Simulation summary

Compound	Symmetry	Method	Theoretical absolute difference between the optical band gap and 5.2 eV [eV]
NaAlSeCl2	No. 46	derived from G0W0 with the Bethe-Salpeter equation (from r2SCAN)	0.25
MgAl2H8	No. 164	derived from G0W0 with the Bethe-Salpeter equation (from r2SCAN)	1.58
LiAlS2	No. 122	derived from G0W0 with the Bethe-Salpeter equation (from r2SCAN)	0.07
rhombohedral perovskite LaAlO3	-	derived from G0W0 with the Bethe-Salpeter equation (from r2SCAN)	0.50
Rb2CaMgH6	No. 225	derived from G0W0 with the Bethe-Salpeter equation (from r2SCAN)	0.14
Cs2SrCaH6	No. 225	derived from G0W0 with the Bethe-Salpeter equation (from r2SCAN)	0.19
KMgBr3	No. 6	derived from G0W0 with the Bethe-Salpeter equation (from r2SCAN)	0.86
NaAlS2	No. 122	derived from G0W0 with the Bethe-Salpeter equation (from r2SCAN)	0.24
Y2O2BrCl	No. 160	derived from G0W0 with the Bethe-Salpeter equation (from r2SCAN)	0.37
LiAl2NbO6	No. 146	derived from G0W0 with the Bethe-Salpeter equation (from r2SCAN)	0.27